Calculated properties

compound & space group & case & theory & result & measured \\
\hline
monoclinic CoNi$_{3}$GeSi$_{3}$ & No. 6 & [100]–[010] shear strain: +6.75% & GGA-PBE & electronic density of states near the Fermi level (within about 0.2 eV) 0.279 states/eV per atom & - \\
MnRuAs & P-62m & at 4.5 GPa & GGA-PBEsol & calculated energy gap 0.0 eV & - \\
cubic germanium nitride (Ge$_{3}$N$_{4}$) & No. 220 & - & LDA & enthalpy of formation -0.3 eV/atom & Ge3N4 (phase not stated): formation enthalpy = -68.2 kJ/mol (298 K) \\
hexagonal CaMgGeSe$_{3}$ & No. 174 & - & PET-OMat-S (machine-learned potential) & Hill shear modulus 15.27 GPa; VRH-averaged elastic modulus E 40.73 GPa; stiffness matrix element C11 67.08 GPa; stiffness matrix element C12 46.06 GPa; stiffness matrix element C13 11.87 GPa; stiffness matrix element C33 94.72 GPa & - \\
lead(II) oxide (PbO) & - & atomically thin sheet, uniaxially strained in-plane by +2.4%, normal to a shortest lattice vector, remaining dimensions unchanged & GGA-PBE & directional harmonic mean hole mass ⟨1/m$_{h}$*⟩⁻¹ 2.866 m₀; strain-induced change in total energy 0.541 meV atom⁻¹; uniaxial stress (tension positive) 0.297 N/m & - \\
Al4TeSeS2 & P3m1, #156 & - & GGA-PBEsol & calculated direct band gap 0.969 eV & - \\
orthorhombic SnSiGe$_{2}$ & No. 25 & -3% biaxial strain in (010), no Poisson relaxation & r²SCAN & average nearest-neighbour interatomic distance 2.450 Å; shortest Sn–neighbor distance in the first coordination shell 2.519 Å; longest Sn bond length in the first coordination shell 2.555 Å & - \\
trigonal ZrWNbC$_{3}$ & No. 156 & - & r²SCAN & calculated energy gap 0.0 eV & - \\